DFT results

Q: What does optB88-vdW//rev-vdW-DF2 give for PdP3 (space group Im-3) (remark: not checked against measurements; counts from a falsely ferromagnetic state of an element)?
A: The harmonic free energy of formation at 200 °C (from solid Pd and black phosphorus) is -0.238 eV/atom, the harmonic free energy of formation at 300 °C (from solid Pd and black phosphorus) is -0.236 eV/atom and the harmonic free energy of formation at 400 °C (from solid Pd and black phosphorus) is -0.233 eV/atom.

Q: What does rev-vdW-DF2//r²SCAN+rVV10 give for the reaction AlH* + F* + H2(g) → AlH2* + HF(g) at a top Al atom (originally bonded to 2 O and 2 F) on amorphous Al2O3 surface with an F coverage of 7.2 nm⁻² (1.11 nm² supercell) (remark: not checked against measurements; a state may be metastable; one patch of a glass that a learned potential made; the surface is metastable, as it has a lower form)?
A: The reaction energy of the ligand's uptake is 2.06 eV.

Task: estimate the PBE0-D4//rev-vdW-DF2 result for solid Al(C11H20N2)(Me)3 (C11H20N2 has SMILES CC(C)(C)n1[c-][n+](C(C)(C)C)cc1) (molecular solid crystallizing in P21/c, primitive cell containing 4 formula units) (remark: the same calculation in rev-vdW-DF2 missed its lab check on differences between like compounds).
Answer: static sublimation energy (no vibrations) 105.9 kJ/mol, sublimation enthalpy at 298 K (estimated as the static energy minus 2RT) 100.9 kJ/mol and D4 dispersion part of the static sublimation energy 106.6 kJ/mol

Q: What does r²SCAN on r²SCAN+rVV10 geometries give for one Xe atom in SiO2 (amorphous, low density) (site of lowest insertion energy in one supercell, nearest atom of the unperturbed glass 3.6 Å from its center, tightest contact Xe–O 3.62 Å) (remark: not checked against measurements; the glass is a bond-switching model)?
A: The solution energy (from the free gas, negative if bound) is -0.08 eV.

Task: estimate the DFT-HSE06 result for a Ge dangling bond (backed by two Ge and one O) near the interface of GeO2 on Ge(001) (0.9 Å into the Ge from interface 1, total charge 0, reaction: Ge-H + H2O → Ge-OH + H2) (remark: one path at one site in one model; an end point may not be fully relaxed; more than one step, with one saddle converged; the path dips below its start; not checked against measurements).
Answer: forward barrier 0.99 eV

Q: What does r²SCAN ΔSCF on r²SCAN+rVV10 geometries give for a surface Hf atom (bonded to 6 O, and to C of the adsorbate; 1.9 Å below the adsorbate-free surface's top heavy atom) beside intact adsorbed CO on hydroxylated monoclinic HfO2(-111), with 2.3 terminal OH and 2.3 bridging OH per nm² (coverage 0.76 per nm²) (remark: its lab check passed, but had no case like this; less sure for a transition metal in a compound)?
A: The core-level Hf 4f7/2 binding-energy shift (relative to the substrate's own line) is -0.15 eV, the initial-state part of the Hf 4f7/2 shift (relative to the substrate's own line) is -0.26 eV and the final-state (screening) part of the Hf 4f7/2 shift (relative to the substrate's own line) is 0.11 eV.

Q: What does ωB97X-D3(BJ) give for the intermediate complex on the reactant side of the transition state for the gas-phase insertion SiH(CH3)3 + SiH2 → CH3Si(CH3)2SiH3 (multiplicity = 1)?
A: The entropy at 298 K and 1 bar relative to the separated reactants is -133.1 J/(mol K) and the total Hirshfeld charge on the first reactant's atoms is 0.18 e.

Q: What does DFT-r2SCAN give for tetragonal (P42/nmc) Hf0.5Zr0.5O2 with Ce on 6.25% of the cation sites (clamped to the polar phase's (001) plane at -2% biaxial strain, in its own lowest orientation, one quasi-random Hf15Zr15Ce2O64 cell) (remark: not checked against measurements)?
A: The shortest edge of the pseudocubic cell is 4.977 Å, the middle edge of the pseudocubic cell is 5.145 Å and the longest edge of the pseudocubic cell is 5.180 Å.

Q: What does RPBE//rev-vdW-DF2 give for the reaction CH3C(CH)NH* → CH3C(CH)N* + H* on Al/Ni-terminated NiAl(110)?
A: The activation barrier from the adsorbed reactant is 1.64 eV.

Q: What does r²SCAN on HSE06 geometries give for a C vacancy defect complexed with a Si-on-C antisite (Vac_C–Si_C) in 4H-SiC (space group P63mc) (4H polytype, charge +1, spin 1/2, on the quasi-cubic site of C and the quasi-cubic site of C, about C1 symmetry, nucleus: C with 4 Si at 1.86 to 1.91 Å, 4.96 Å from the atom with the most spin) (remark: in a test radical the isotropic part was over 25% off the all-electron value)?
A: The isotropic ¹³C hyperfine coupling a is 31.2 MHz and the axial ¹³C hyperfine coupling b (A∥ = a + 2b) is 4.52 MHz.

Q: What does a collision-limit estimate on ωB97M(2)//PBE0-D3(BJ) give for the gas-phase reaction Te(CF3)2 → Te(CF3) + CF3 (remark: not checked against measurements; spin-orbit coupling is treated only roughly)?
A: The log10 of an upper bound on the high-pressure rate constant in s⁻¹ (200 °C) is -4.5, the log10 of an upper bound on the high-pressure rate constant in s⁻¹ (300 °C) is -0.3 and the log10 of an upper bound on the high-pressure rate constant in s⁻¹ (400 °C) is 2.6.

Q: What does r²SCAN+rVV10//rev-vdW-DF2 give for CCHCHC* + O* → CCHCC* + OH* on Mo(110) (remark: not checked against measurements)?
A: The reaction energy (each species adsorbed separately) is 1.12 eV.

Task: estimate the DFT-PBEsol result for polar orthorhombic (Pca21) HfO2 with Cd on 3.12% of the cation sites and compensating vacancies on 1.56% of the O sites (stress-free, one quasi-random Hf31CdO63 cell, uniform polarization reversal with the polar and spacer layers swapping roles) (remark: not checked against measurements; another path to the same state is lower).
Answer: switching barrier 98.7 meV per formula unit

Task: estimate the DFT-HSE06 result for vacancy-mediated Cu diffusion on the Ca sublattice in α-CaF2 (path: the lowest for long-range travel, charge -2) (remark: a rival form or path lies close; the supercell may bias an open shell's anisotropy; not checked against measurements).
Answer: slope of the migration barrier with tensile biaxial strain in the (001) plane (minimum over orientations) -160 meV/%, slope of the migration barrier with tensile biaxial strain in the (001) plane (maximum over orientations) -19 meV/%, slope of the migration barrier with tensile strain under uniaxial stress along [110] (minimum over orientations) -101 meV/% and slope of the migration barrier with tensile strain under uniaxial stress along [110] (maximum over orientations) 54 meV/%

Q: What does HSE06 on r²SCAN geometries give for an O atom (bonded to 1 In, 1 Ga and 1 Zn; 2.97 Å from the defect) at an O vacancy (charge +2; the missing O was bonded to 2 In, 1 Ga and 1 Zn; nearest metals In at 2.3 Å, Zn at 2.4 Å, In at 2.4 Å, Ga at 2.7 Å and Zn at 3.2 Å) in amorphous InGaZnO4 cooled from the melt at 3 K/ps (remark: such values missed their lab check; a learned potential made the glass)?
A: The quadrupole coupling C_Q of ¹⁷O is 5.33 MHz.

Task: estimate the scalar-relativistic ωB97M-V result for a free pair of neutral chlorine and argon atoms (lowest electronic state found, relative to the separated-atom limit) (remark: not checked against measurements).
Answer: interaction energy (2.8 Å apart) 0.040 eV and interaction energy (3 Å apart) -0.007 eV